Si(111) terminated with one H per outermost Si atom, etch step (*Si)3SiH + HCl(g) → (*Si)3SiCl + H2(g) (HCl replacing H), 1.15 nm² surface cell; ωB97M-V//r²SCAN+rVV10 with a CCSD(T) cluster correction (remark: r2SCAN+rVV10 missed its lab check on barriers); activation barrier (from the adsorbed state) 1.62 eV; transition-state energy (relative to the separated reactants) 1.50 eV; reverse barrier (from the adsorbed products) 2.36 eV; overall barrier (largest rise from any state to a later one, desorption included) 1.62 eV
amorphous-phase SiO2, one HF molecule, one amorphous cell, at its Si8O8 ring bottleneck, nearest atom 2.17 Å from the center in the gas-free matrix, minimum penetrant–matrix distance H–O 1.58 Å; transition-state theory on r²SCAN+rVV10 (remark: not checked against measurements; a learned potential made the glass; may hold only below about 10^4 Pa; uncertain by an order of magnitude or more; a real film may be far more permeable); log10 of the permeability in mol/(m s Pa) (that cell's, dilute gas, 25 °C) -15.1